Calculations on double perovskite Cs2NaScF6 with r2SCAN meta-GGA yield a r2SCAN (∂p/∂T)_V at 300 K of 3.51 MPa/K. Calculations on RuOsIr2 intermetallic in R-3, no. 148 with r2SCAN meta-GGA yield a r2SCAN (∂p/∂T)_V at 300 K of 7.29 MPa/K.